Pd6Au5Bi in Immm / DFT-r2SCAN / real part of the dielectric constant at a wavelength of 633 nm -8.9 / imaginary part of the dielectric function at 633 nm 19